Calculated properties

Compound & Case & Method & Remark & Result \\
\hline
low-density a-InGaZnO4 model with ρ = 5.53 g·cm⁻³ & Ga atom (bonded to 4 O; 3.43 Å from the defect) at an O vacancy holding one H (charge +1; as H on metal; the missing O was bonded to 4 In; nearest metals In at 2.2 Å, In at 2.3 Å, In at 2.5 Å, In at 2.5 Å and Ga at 3.5 Å) & r2SCAN meta-GGA & such values missed their lab check; a learned potential made the glass; the sign means little, as η is near 1 & quadrupole coupling C_Q of ⁷¹Ga 12.3 MHz; field-gradient asymmetry η 0.90 \\
amorphous In-Ga-Zn oxide (In:Ga:Zn = 1:3:2) & Ga atom (bonded to 4 O at 1.82 to 1.93 Å), defect-free, quenched sample 5 & r²SCAN with semicore states & such values missed their lab check; a learned potential made the glass & quadrupole coupling C_Q of ⁷¹Ga -22.1 MHz \\
a-Ga2O3 & Ga atom (bonded to 4 O; 3.36 Å from the defect) at interstitial H (charge -1; as H on metal; nearest metals Ga at 1.5 Å, Ga at 2.9 Å, Ga at 2.9 Å, Ga at 3.0 Å and Ga at 3.3 Å) & HSE06 on r²SCAN geometries & such values missed their lab check; a learned potential made the glass; usually not the lowest form at this charge; the sign means little, as η is near 1 & quadrupole coupling C_Q of ⁷¹Ga 30.5 MHz \\
amorphous In-Ga-Zn-O (In:Ga:Zn = 1:2:1) & Ga atom (bonded to 4 O at 1.85 to 1.91 Å), pristine, quenched model 3 & r2SCAN meta-GGA & such values missed their lab check; a learned potential made the glass & quadrupole coupling C_Q of ⁷¹Ga 18.9 MHz; field-gradient asymmetry η 0.63 \\